Calculated properties

r2SCAN on HSE06 geometries predicts that a Zr-on-Al substitution complexed with the N self-interstitial (Zr_Al–Nᵢ) in aluminium nitride (charge +1, spin 1/2, about C1 symmetry, nucleus: Al with 4 N at 1.85 to 1.87 Å, 2.7 Å from the atom with the most spin) has a ²⁷Al quadrupolar coupling constant of 8.24 MHz and a spin-up minus spin-down electron count in the atom's Voronoi cell of 0.026 electrons. hybrid DFT (HSE06) predicts that a Ga-on-Al substitution complexed with an O-site vacancy (Ga_Al–V_O) in alpha-aluminum(III) oxide (R-3c) (charge -1, spin 1/2, about C1 symmetry, nucleus: Al with 5 O at 1.87 to 2.02 Å, 2.59 Å from the atom with the most spin) has a ²⁷Al quadrupolar coupling constant of -7.73 MHz, an asymmetry parameter η of 0.26, a spin-up minus spin-down electron count in the atom's Voronoi cell of 0.232 electrons, a Ns↑ − Ns↓ in the atom's PAW sphere of 0.064 electrons, a Np↑ − Np↓ in the atom's PAW sphere of 0.056 electrons and a d contribution to the site's PAW-sphere spin magnetisation of 0.011 electrons.